Task: estimate the PBE result for HfNbO4 in R-3m, rhombohedral.
Answer: average volume per atom 11 Å³/atom

Task: estimate the PBEsol result for magnesium germanium nitride (MgGeN2) in R-3m, rhombohedral ((0001) plane strained biaxially by +2%).
Answer: static ε_r 26

Q: What does r2SCAN+rVV10 give for ReSeTe in P-6m2, hexagonal?
A: The DOS near E_F (about ±0.2 eV) is 0.920 states/eV per atom.

Q: What does PBEsol give for NbSiP in P4/nmm, tetragonal (keeping the NbSiAs lattice)?
A: The C33 is 312.1 GPa, the C44 is 37.73 GPa, the ν_VRH is 0.267, the polycrystalline longitudinal sound velocity is 6.641 km s⁻¹, the speed of sound (shear waves, polycrystal) is 3.742 km s⁻¹ and the Θ_D (elastic) is 493.4 K.